DFT results

| crystal | space group | case | theory | result |
|---|---|---|---|---|
| LaYNi4Sn2 | P-6m2, hexagonal | Cu atom occupying a Ni lattice site (next to 1 La, 4 Ni, 3 Sn and 3 Y), substituted fraction x = 1/16 | DFT-PBEsol | lattice constant a 4.350 Å; lattice constant c 8.862 Å; mean distance from the doped site to its 11 nearest neighbours 2.837 Å; change in volume per atom 0.291 % |
| SrRu2SiP | I4mm, tetragonal | Co atom occupying a Ru lattice site, substituted fraction x = 1/10 | DFT-PBEsol | lattice constant a 4.092 Å; lattice constant c 10.23 Å; mean distance from the doped site to its 4 nearest neighbours 2.289 Å; change in volume per atom -0.886 % |